Calculations on the tungsten interstitial in monoclinic HfO2 in P21/c (N↑ − N↓ equivalent to 1 μB at q = -3 and 0 μB at q = -4) with DD-r2SCAN (remark: one charge is never the lowest (negative U); such values missed their lab check) yield a vertical photoionization energy (electron release from charge -4) of 1.55 eV.